Simulation summary

With r²SCAN, we obtain for CrCo3Te4 (space group P-43m) a density of states N(E) averaged over approximately EF ± 0.2 eV of 0.717 states/eV per atom, a spin polarization around the Fermi energy of 2.34 % and a highest spin magnetic moment among all atomic sites of 3.163 μ_B. With HSE06, we obtain for ScNi2Cd (space group Fm-3m) a density of states N(E) averaged over approximately EF ± 0.2 eV of 0.493 states/eV per atom and an average electron speed at the Fermi level of 6.842 10⁵ m/s. With optB86b-vdW, we obtain for CaLaAuZn (space group F-43m) a density of states N(E) averaged over approximately EF ± 0.2 eV of 0.706 states/eV per atom and an average electron speed at the Fermi level of 4.175 10⁵ m/s. With HSE06, we obtain for LiHf2Cl6 (space group P-31m) a density of states N(E) averaged over approximately EF ± 0.2 eV of 0.561 states/eV per atom. With LDA, we obtain for Sc4AsSe3 (space group Cmmm) a density of states N(E) averaged over approximately EF ± 0.2 eV of 0.510 states/eV per atom. With r²SCAN, we obtain for Ti7Mn2 (space group C2/m) (biaxial ε∥ = -0.8%, (001) plane) a density of states N(E) averaged over approximately EF ± 0.2 eV of 0.905 states/eV per atom, an energy relative to the unstrained structure of 1.796 meV/atom and a mean in-plane normal stress in the tension-positive convention of -2.197 GPa. With PBEsol, we obtain for AuCuSe (space group Cmcm) (on the lattice of AuCuS) a density of states N(E) averaged over approximately EF ± 0.2 eV of 0.126 states/eV per atom. With HSE12, we obtain for Y2CuAl (space group P4/mmm) a density of states N(E) averaged over approximately EF ± 0.2 eV of 0.419 states/eV per atom and an average electron speed at the Fermi level of 5.844 10⁵ m/s.